DFT results

Compound & Symmetry & Case & Method & Calculated direct band gap [eV] \\
\hline
InTlAl3Sb5 & Imm2 & - & HSE06 hybrid DFT & 0.860 \\
orthorhombic ordered In0.5Al0.5P0.75Sb0.25 & Pmm2, orthorhombic & - & HSE06 hybrid DFT & 1.087 \\
monoclinic CsKLi2ZrSe4 & P2, monoclinic & -3% uniaxial strain along [100] & DFT (PBEsol) & 2.425 \\
hexagonal Li6AgAuO2 & P-6m2, hexagonal & - & LAK & 1.157 \\